crystal & system & functional & remark & result \\
\hline
free pair of neutral cadmium and indium atoms & ΔE = E$_{pair}$ − ΣE_atom, lowest electronic state identified & scalar-relativistic MP2 & not checked against measurements & pair potential V(r) at r = 0.9 Å 418.0 eV; pair potential V(r) at r = 1 Å 271.9 eV; pair potential V(r) at r = 1.2 Å 116.7 eV; pair potential V(r) at r = 1.3 Å 75.37 eV; pair potential V(r) at r = 1.4 Å 48.93 eV; pair potential V(r) at r = 1.5 Å 32.05 eV \\
free pair of neutral ruthenium and iodine atoms & ΔE = E$_{pair}$ − ΣE_atom, lowest electronic state identified & scalar-relativistic MP2 & not checked against measurements & pair potential V(r) at r = 0.8 Å 651.5 eV; pair potential V(r) at r = 0.9 Å 411.6 eV; pair potential V(r) at r = 1 Å 266.8 eV; pair potential V(r) at r = 1.1 Å 174.0 eV; pair potential V(r) at r = 1.2 Å 112.7 eV; pair potential V(r) at r = 1.3 Å 72.43 eV \\
free pair of neutral manganese and tungsten atoms & ΔE = E$_{pair}$ − ΣE_atom, lowest electronic state identified & scalar-relativistic r2SCAN & not checked against measurements & pair potential V(r) at r = 0.3 Å 10177.3 eV; pair potential V(r) at r = 0.35 Å 6760.0 eV; pair potential V(r) at r = 0.4 Å 4579.5 eV; pair potential V(r) at r = 0.45 Å 3183.2 eV; pair potential V(r) at r = 0.5 Å 2274.9 eV; pair potential V(r) at r = 0.6 Å 1227.4 eV \\
free pair of neutral nitrogen and antimony atoms & ΔE = E$_{pair}$ − ΣE_atom, lowest electronic state identified & scalar-relativistic MP2 & not checked against measurements & pair potential V(r) at r = 1.6 Å -2.657 eV; pair potential V(r) at r = 1.8 Å -4.341 eV \\
free pair of neutral neon and antimony atoms & ΔE = E$_{pair}$ − ΣE_atom, lowest electronic state identified & scalar-relativistic CCSD(T) & not checked against measurements & pair potential V(r) at r = 0.2 Å 9267.1 eV; pair potential V(r) at r = 0.25 Å 5704.5 eV; pair potential V(r) at r = 0.3 Å 3766.2 eV; pair potential V(r) at r = 0.35 Å 2629.0 eV; pair potential V(r) at r = 0.4 Å 1886.0 eV; pair potential V(r) at r = 0.45 Å 1365.5 eV \\
an isolated pair of neutral V and Os atoms & lowest electronic state found, relative to the separate atoms & scalar-relativistic MP2 & not checked against measurements; lacks spin-orbit coupling, which matters here; far from CCSD(T), as second order isn't enough & pair potential V(r) at r = 1.2 Å 35.57 eV; pair potential V(r) at r = 1.3 Å 15.43 eV; pair potential V(r) at r = 1.4 Å 3.241 eV; pair potential V(r) at r = 1.5 Å -3.868 eV; pair potential V(r) at r = 1.6 Å -5.300 eV \\
an isolated pair of neutral He and Se atoms & lowest electronic state found, relative to the separate atoms & scalar-relativistic CCSD(T) & not checked against measurements & pair potential V(r) at r = 1.3 Å 3.405 eV; pair potential V(r) at r = 1.4 Å 2.548 eV; pair potential V(r) at r = 1.5 Å 2.049 eV; pair potential V(r) at r = 1.6 Å 1.754 eV; pair potential V(r) at r = 1.8 Å 1.458 eV; pair potential V(r) at r = 2 Å 0.765 eV \\
free pair of neutral nickel and palladium atoms & ΔE = E$_{pair}$ − ΣE_atom, lowest electronic state identified & scalar-relativistic Hartree-Fock & not checked against measurements & pair potential V(r) at r = 0.7 Å 573.3 eV; pair potential V(r) at r = 0.8 Å 334.8 eV; pair potential V(r) at r = 0.9 Å 205.7 eV; pair potential V(r) at r = 1 Å 130.3 eV; pair potential V(r) at r = 1.1 Å 82.91 eV; pair potential V(r) at r = 1.2 Å 53.95 eV \\
free pair of neutral krypton and rubidium atoms & ΔE = E$_{pair}$ − ΣE_atom, lowest electronic state identified & scalar-relativistic ωB97M-V & not checked against measurements & pair potential V(r) at r = 0.7 Å 676.6 eV; pair potential V(r) at r = 0.8 Å 425.2 eV; pair potential V(r) at r = 0.9 Å 282.6 eV; pair potential V(r) at r = 1 Å 193.7 eV; pair potential V(r) at r = 1.1 Å 134.7 eV; pair potential V(r) at r = 1.2 Å 95.59 eV \\
free pair of neutral boron and silicon atoms & ΔE = E$_{pair}$ − ΣE_atom, lowest electronic state identified & scalar-relativistic LDA & not checked against measurements & pair potential V(r) at r = 1.3 Å 3.064 eV; pair potential V(r) at r = 1.4 Å 0.112 eV; pair potential V(r) at r = 1.5 Å -1.730 eV; pair potential V(r) at r = 1.6 Å -2.966 eV \\
an isolated pair of neutral P and Os atoms & lowest electronic state found, relative to the separate atoms & scalar-relativistic r2SCAN & not checked against measurements; lacks spin-orbit coupling, which matters here & pair potential V(r) at r = 0.9 Å 194.8 eV; pair potential V(r) at r = 1 Å 120.0 eV; pair potential V(r) at r = 1.1 Å 73.60 eV; pair potential V(r) at r = 1.2 Å 44.99 eV; pair potential V(r) at r = 1.3 Å 26.92 eV; pair potential V(r) at r = 1.4 Å 14.65 eV \\
free pair of neutral hydrogen and cesium atoms & ΔE = E$_{pair}$ − ΣE_atom, lowest electronic state identified & scalar-relativistic r2SCAN & not checked against measurements & pair potential V(r) at r = 0.05 Å 10209.8 eV; pair potential V(r) at r = 0.07 Å 6372.0 eV; pair potential V(r) at r = 0.1 Å 3699.5 eV; pair potential V(r) at r = 0.125 Å 2567.8 eV; pair potential V(r) at r = 0.15 Å 1885.9 eV; pair potential V(r) at r = 0.2 Å 1135.0 eV \\
free pair of neutral oxygen and rubidium atoms & ΔE = E$_{pair}$ − ΣE_atom, lowest electronic state identified & scalar-relativistic MP2 & not checked against measurements & pair potential V(r) at r = 0.15 Å 9844.8 eV; pair potential V(r) at r = 0.2 Å 5727.3 eV; pair potential V(r) at r = 0.25 Å 3691.3 eV; pair potential V(r) at r = 0.3 Å 2442.3 eV; pair potential V(r) at r = 0.35 Å 1665.2 eV; pair potential V(r) at r = 0.4 Å 1171.3 eV \\
an isolated pair of neutral C and Os atoms & lowest electronic state found, relative to the separate atoms & scalar-relativistic Hartree-Fock & not checked against measurements & pair potential V(r) at r = 0.5 Å 695.2 eV; pair potential V(r) at r = 0.6 Å 386.5 eV; pair potential V(r) at r = 0.7 Å 220.9 eV \\
pair of neutral F atoms in vacuum & ΔE = E$_{pair}$ − ΣE_atom, lowest electronic state identified & scalar-relativistic PBE0 & not checked against measurements & pair potential V(r) at r = 1.3 Å -1.387 eV \\
free pair of neutral aluminum and iodine atoms & ΔE = E$_{pair}$ − ΣE_atom, lowest electronic state identified & scalar-relativistic LDA & not checked against measurements & pair potential V(r) at r = 0.6 Å 764.5 eV; pair potential V(r) at r = 0.7 Å 469.6 eV; pair potential V(r) at r = 0.8 Å 288.8 eV; pair potential V(r) at r = 0.9 Å 182.3 eV; pair potential V(r) at r = 1 Å 119.4 eV; pair potential V(r) at r = 1.1 Å 80.64 eV \\
free pair of neutral ruthenium and mercury atoms & ΔE = E$_{pair}$ − ΣE_atom, lowest electronic state identified & scalar-relativistic CCSD(T) & not checked against measurements & pair potential V(r) at r = 1.5 Å 34.47 eV; pair potential V(r) at r = 1.6 Å 23.04 eV; pair potential V(r) at r = 1.8 Å 9.936 eV; pair potential V(r) at r = 2 Å 3.907 eV; pair potential V(r) at r = 2.2 Å 1.413 eV; pair potential V(r) at r = 2.4 Å 0.256 eV \\
free pair of neutral magnesium and rhodium atoms & ΔE = E$_{pair}$ − ΣE_atom, lowest electronic state identified & scalar-relativistic LDA & not checked against measurements & pair potential V(r) at r = 1.1 Å 54.19 eV; pair potential V(r) at r = 1.2 Å 33.44 eV; pair potential V(r) at r = 1.3 Å 20.47 eV; pair potential V(r) at r = 1.4 Å 12.44 eV; pair potential V(r) at r = 1.5 Å 7.427 eV; pair potential V(r) at r = 1.6 Å 3.956 eV \\
an isolated pair of neutral Sc and Ag atoms & lowest electronic state found, relative to the separate atoms & scalar-relativistic CCSD(T) & not checked against measurements & pair potential V(r) at r = 1.3 Å 34.88 eV; pair potential V(r) at r = 1.4 Å 22.98 eV; pair potential V(r) at r = 1.5 Å 14.95 eV; pair potential V(r) at r = 1.6 Å 9.692 eV; pair potential V(r) at r = 1.8 Å 3.852 eV; pair potential V(r) at r = 2 Å 1.089 eV \\
an isolated pair of neutral Ag and Tl atoms & lowest electronic state found, relative to the separate atoms & scalar-relativistic MP2 & not checked against measurements & pair potential V(r) at r = 0.9 Å 503.5 eV; pair potential V(r) at r = 1 Å 322.3 eV; pair potential V(r) at r = 1.1 Å 208.9 eV \\
an isolated pair of neutral Ag and Hg atoms & lowest electronic state found, relative to the separate atoms & scalar-relativistic ωB97M-V & not checked against measurements & pair potential V(r) at r = 1.5 Å 38.73 eV; pair potential V(r) at r = 1.6 Å 25.19 eV; pair potential V(r) at r = 1.8 Å 10.35 eV; pair potential V(r) at r = 2 Å 3.953 eV; pair potential V(r) at r = 2.2 Å 1.260 eV; pair potential V(r) at r = 2.4 Å 0.187 eV \\
free pair of neutral krypton and molybdenum atoms & ΔE = E$_{pair}$ − ΣE_atom, lowest electronic state identified & scalar-relativistic MP2 & not checked against measurements & pair potential V(r) at r = 3 Å 0.126 eV; pair potential V(r) at r = 3.25 Å 0.041 eV; pair potential V(r) at r = 3.5 Å 0.001 eV \\
free pair of neutral argon and tantalum atoms & ΔE = E$_{pair}$ − ΣE_atom, lowest electronic state identified & scalar-relativistic CCSD(T) & not checked against measurements & pair potential V(r) at r = 0.45 Å 2470.2 eV; pair potential V(r) at r = 0.5 Å 1767.0 eV; pair potential V(r) at r = 0.6 Å 970.4 eV; pair potential V(r) at r = 0.7 Å 575.3 eV; pair potential V(r) at r = 0.8 Å 353.1 eV; pair potential V(r) at r = 0.9 Å 220.6 eV \\
an isolated pair of neutral C and Pb atoms & lowest electronic state found, relative to the separate atoms & scalar-relativistic Hartree-Fock & not checked against measurements; lacks spin-orbit coupling, which matters here & pair potential V(r) at r = 0.8 Å 161.8 eV; pair potential V(r) at r = 0.9 Å 100.8 eV; pair potential V(r) at r = 1 Å 64.16 eV; pair potential V(r) at r = 1.1 Å 41.30 eV; pair potential V(r) at r = 1.2 Å 26.68 eV; pair potential V(r) at r = 1.3 Å 17.22 eV \\